At the r²SCAN+rVV10 level, PrRbTe4 in P4/nbm shows a centre of gravity of the occupied Te 5p states with respect to the top of the valence band of -2.80 eV.
At the r²SCAN+rVV10 level, CaNa2Se4Zn2 in C2/m shows a ΔE(VB1–VB2) of 0.10 eV.
According to r²SCAN, Co2Pt in Pnma has a (ρλ)_max (worst transport axis) of 12.3 ×10⁻¹⁶ Ω m² and a transport spin polarization of 45 %.
At the r²SCAN level, F7SbSr in P-1 shows an electron effective mass along an axis tilted 8 degrees from [01−1] of 0.85 m_e, an electron effective mass along an axis tilted 10 degrees from [1−1−1] of 0.96 m_e and an electron effective mass along an axis tilted 30 degrees from [111] of 1.1 m_e.